Calculated properties

MoSSe, free-standing 2D crystal; PBE0@PBE; calculated lowest direct band-gap energy E$_{dir}$: 2.933 eV
Mo₃TlN (space group Pm3̄m); PET-OMat-S (machine-learned potential); min. optical phonon freq. at Γ (imag. as negative): -40.82 1/cm